At the DFT (r2SCAN) level, tetragonal CuTe4Y5 (space group I4/m, #87) shows a near-Fermi-level density of states (DOS, window half-width ≈ 0.4 eV) of 0.517 states/eV per atom. At the DFT (r2SCAN) level, cubic AsNi2 (space group Fm-3m, #225) shows a near-Fermi-level density of states (DOS, window half-width ≈ 0.4 eV) of 0.793 states/eV per atom. At the HISS level, the neutral Ni_Zn defect (next to 10 Zn) in triclinic NiYZn11 (space group P-1, #2) (supercell size: 26 atoms) shows a near-Fermi-level density of states (DOS, window half-width ≈ 0.4 eV) of 0.323 states/eV per atom. According to hybrid DFT (HSE06), a neutral Si vacancy in YbRu2Si2 (space group I4/mmm) (25-atom cell) has a near-Fermi-level density of states (DOS, window half-width ≈ 0.4 eV) of 0.667 states/eV per atom. According to r2SCAN+SOC, a neutral Mo vacancy (site 1 of 3) in TaMo3S7Te (space group P3m1) (36-atom cell) has a near-Fermi-level density of states (DOS, window half-width ≈ 0.4 eV) of 0.322 states/eV per atom. According to HSE12s, cubic BRu6Sc2 (space group Fm-3m, #225) has a near-Fermi-level density of states (DOS, window half-width ≈ 0.4 eV) of 0.784 states/eV per atom. At the hybrid DFT (HSE06) level, Ag substituting for Sr (site 1 of 2) in SrAuP (space group P-6m2) (1 in 12) shows a near-Fermi-level density of states (DOS, window half-width ≈ 0.4 eV) of 0.083 states/eV per atom. At the GAM level, the Bi_Ge defect (site 1 of 2) in trigonal GePt2 (space group P31m, #157) (1 out of 18) shows a near-Fermi-level density of states (DOS, window half-width ≈ 0.4 eV) of 0.206 states/eV per atom. According to HISS, Zr substituting for Sc in ScTiCu4Al2 (space group Fddd) (1 in 4) has a near-Fermi-level density of states (DOS, window half-width ≈ 0.4 eV) of 0.247 states/eV per atom. At the DFT (r2SCAN) level, orthorhombic CoNa2Se2 (space group Ibam, #72) (remark: not the ground state) shows a near-Fermi-level density of states (DOS, window half-width ≈ 0.4 eV) of 0.462 states/eV per atom, a spin polarization near the Fermi level of -93.87 % and a highest spin magnetic moment among all atomic sites of 2.265 Bohr magnetons. At the DFT (LDA) level, paramontroseite VO2 (space group Pnma) shows a near-Fermi-level density of states (DOS, window half-width ≈ 0.4 eV) of 0.534 states/eV per atom, a spin polarization near the Fermi level of 84.60 % and a highest spin magnetic moment among all atomic sites of 1.118 Bohr magnetons. At the DFT (r2SCAN) level, Au substituting for Zn in CaZnIn5 (space group P4/mmm) (1 in 4) shows a near-Fermi-level density of states (DOS, window half-width ≈ 0.4 eV) of 0.400 states/eV per atom.